## tetragonal P42/nmc ZrO2 with Y substituting 6.25% of the cation sites and H substituting 3.12% of the anion sites, zero stress, one Zr30Y2O62H2 special quasirandom structure (SQS)
r2SCAN+rVV10 results
mean Born dynamical charge of Y: 3.95 e
mean Born dynamical charge of Zr: 5.42 e
mean Born dynamical charge of O: -2.72 e
mean Born dynamical charge of H: -0.97 e